Calculated properties

clean W(110) surface, reaction CF3C2H4SH → C3H4F3S* + H* (by C-H scission), in-plane cell area 1.13 nm² by r2SCAN+rVV10 => partial charge of the reacting W atom at the transition state from Bader analysis 0.20 e, partial charge of the reacting C atom at the transition state from Bader analysis -0.14 e, partial charge of the reacting H atom at the transition state from Bader analysis -0.16 e
freestanding ZrO2 membrane with (001) faces and 6 cation layers, derived from the monoclinic P21/c polymorph, after adsorption of 3 H2O per 27 Å² on each of the two surfaces by r2SCAN+rVV10 (remark: not checked against measurements; some molecules are loosely bound and turn easily; sensitive to the arrangement of H) => bulk-referenced out-of-plane strain between cation planes 1 and 2 (labeled from the higher-vacuum-level side) 0.9 %, bulk-referenced out-of-plane strain between cation planes 2 and 3 (labeled from the higher-vacuum-level side) 0.0 %, bulk-referenced out-of-plane strain between cation planes 3 and 4 (labeled from the higher-vacuum-level side) -0.1 %, bulk-referenced out-of-plane strain between cation planes 4 and 5 (labeled from the higher-vacuum-level side) -0.9 %, bulk-referenced out-of-plane strain between cation planes 5 and 6 (labeled from the higher-vacuum-level side) -1.4 %
a-In-Ga-O (cation ratio In:Ga = 1:5), H atom (neighbours Ga at 1.69 Å (which has 4 O), In at 1.98 Å (5 O); nearest O at 2.54 and 2.57 Å) at an O vacancy holding one H (charge +1; as H on metal; the missing O was bonded to 1 In and 3 Ga; nearest metals Ga at 2.0 Å, In at 2.3 Å, Ga at 2.4 Å, Ga at 2.9 Å and In at 3.6 Å) by LAK on r2SCAN geometries (remark: such values missed their lab check, which had only other elements; a learned potential made the glass) => ²H C_Q 0.081 MHz, asymmetry ηQ of the quadrupole coupling tensor 0.03
amorphous InGaZnO_x (In/Ga/Zn molar ratio 1/1/2), Ga atom (bonded to 4 O; 3.84 Å from the defect) at interstitial H (charge +1; as a hydroxyl; nearest metals Ga at 2.4 Å, Zn at 2.6 Å, Zn at 2.8 Å, Ga at 2.8 Å and In at 3.0 Å) by LAK on r2SCAN geometries (remark: such values missed their lab check; a learned potential made the glass; the sign means little, as η is near 1) => C_Q (e²qQ/h) of ⁷¹Ga 18.1 MHz